First-principles data

formula	system	method	shortest adsorbate-to-substrate H–Mo bond distance [angstrom]
adsorbed H atom on SiCl-precovered Mo(110), SiCl precoverage 7.1 × 10¹⁴ cm⁻²	lateral cell area: 1.12 nm²	rev-vdW-DF2	1.92